{"compound": "Ru2FeSi", "space_group": "Fm-3m", "system": "(331)-oriented surface", "method": "DFT (r2SCAN)", "vacuum work function [eV]": 4.5}
{"compound": "Tb2PtZn", "space_group": "Fm-3m", "system": "(110)-oriented surface", "method": "DFT (r2SCAN)", "vacuum work function [eV]": 3.3}